DFT results

Formula  System  Functional  Result
intermediate of the gas-phase ligand exchange Co(acac)2 + SiH2I2 → Co(acac)I + SiH2IOC(CH3)(CHC(CH3)(O))  quartet, with both the old and the new bonds; acac: acetylacetonate  ωB97X-D3(BJ)  Co-O internuclear distance for the bond broken in going from reactants to products 1.99 Å; Mayer bond order for the cobalt–oxygen bond that undergoes cleavage in the reaction 0.63; Si-I internuclear distance for the bond broken in going from reactants to products 2.49 Å; Mayer bond order for the silicon–iodine bond that undergoes cleavage in the reaction 0.94; Co–I separation for the bond created by the reaction 2.68 Å; Mayer bond order of the Co–I bond formed in the reaction 0.50
gas-phase product complex of the ligand metathesis Co(acac)2 + SiH2Cl2 → Co(acac)Cl + SiH2ClOC(CH3)(CHC(CH3)(O))  quartet; acac: acetylacetonate  ωB97X-D3(BJ)  Co-O internuclear distance for the bond broken in going from reactants to products 3.05 Å; Mayer bond order for the cobalt–oxygen bond that undergoes cleavage in the reaction 0.00; Si-Cl internuclear distance for the bond broken in going from reactants to products 3.59 Å; Mayer bond order for the silicon–chlorine bond that undergoes cleavage in the reaction 0.04; Co–Cl separation for the bond created by the reaction 2.23 Å; Mayer bond order of the Co–Cl bond formed in the reaction 0.74